Ba2MnTe3 (Cmcm) | r²SCAN+rVV10 | average Bader charge of Ba 1.42 e | average Bader charge of Mn 0.86 e | average Bader charge of Te -1.23 e
CsTi(SO4)2 (P-1) | r²SCAN+U | average Bader charge of Cs 0.93 e | average Bader charge of Ti 2.19 e | average Bader charge of S 4.11 e | average Bader charge of O -1.42 e
rhombohedral Sr₃SmRhO₆ (R-3c, no. 167) | r2SCAN | average Bader charge of Sr 1.58 e | average Bader charge of Sm 2.02 e | average Bader charge of Rh 1.18 e | average Bader charge of O -1.33 e
monoclinic Y₄Pd₃Pt (Pm, no. 6) | r2SCAN | average Bader charge of Y 1.67 e | average Bader charge of Pd -1.57 e | average Bader charge of Pt -1.96 e